intermetallic Cs4MgCdPb2 (C2/m, monoclinic)
functional: HSE06
calculated band gap: 0.54 eV